magnesium zinc telluride (MgZnTe2) (I-42d, #122)
functional: DD-r²SCANH with spin-orbit coupling
Eg^dir − Eg (DD-r2SCANH): 0.00 eV

Si(OH)4 (I41/a)
functional: DD-r²SCANH
Eg^dir − Eg (DD-r2SCANH): 0.17 eV